Simulation summary

Within r2SCAN meta-GGA, P1 S4 Sc5 (Immm, No. 71) is found to have a reflectance trough wavelength of 500 nm and a reflectivity at the dip wavelength of 11 %.